The reaction SiH3CH3(g) → SiH2CH3* + H* (dissociative adsorption) at the two atoms of the upper terrace's last dimer (bare Si and bare Si) on H-covered Si(001)-(2×1) with rebonded SB step edges, apart from the reacting sites (4.73 nm² cell) was studied in r²SCAN+rVV10, where its d(Si–Si) at the TS (bond formed) equals 2.94 Å, its transition-state interatomic distance of the H–Si bond made in the reaction equals 1.61 Å, its d(Si–H) at the TS (bond cleaved) equals 1.68 Å and its lower bound on the imaginary frequency of the transition state equals 120 1/cm.